compound	symmetry	case	theory	remark	isotropic ⁶³Cu HFCC [MHz]
alpha-alumina	R-3c	Ga_Al–Cu_i pair, charge +3, spin 1, about C1 symmetry, nucleus: Cu with 6 O at 1.90 to 1.92 Å and 1 Al at 2.28 Å, part of the defect and with the most spin	HSE06	transition-metal guests' couplings missed their lab check; much of the isotropic part may be the PAW potential's error; the orbital term is left out, and may be large	-294
cubic BN	-	Cu on B's site, charge 0, spin 1, about C2v symmetry, nucleus: Cu with 4 N at 1.79 to 1.82 Å, part of the defect and with the most spin	DD-PBE0 on HSE06 geometries	transition-metal guests' couplings missed their lab check; much of the isotropic part may be the PAW potential's error; the orbital term is left out, and may be large	-194
baddeleyite-type hafnium oxide	-	N_O–Cu_i pair, charge +1, spin 1/2, on the O site with 3 Hf at a mean 2.08 Å, about C1 symmetry, nucleus: Cu with 1 N at 1.90 Å, 3 O at 1.94 to 1.95 Å and 2 Hf at 2.52 to 2.54 Å, part of the defect and with the most spin	r2SCAN on HSE06 geometries	transition-metal guests' couplings missed their lab check; much of the isotropic part may be the PAW potential's error; the orbital term is left out, and may be large	-208